We ran r²SCAN+rVV10 on monoclinic P21/c Hf0.5Zr0.5O2 with 18.8% cation-site Nd doping and 4.69% of O sites vacant for charge compensation (cell and ions relaxed to zero stress, single Hf13Zr13Nd6O61 SQS cell) (remark: a more distorted form of the stress-free monoclinic phase is lower) and found that its effective coordination number of O is 3.2 and its mean bond length of O is 2.151 Å.

We ran rev-vdW-DF2 on a 3-layer stack of InSe in AbbA CaaC AbbA stacking (anion positions in capital letters, lowest atomic plane first) (remark: not checked against measurements) and found that its valence band maximum relative to the vacuum above is -5.702 eV and its conduction band minimum relative to the vacuum above is -4.979 eV.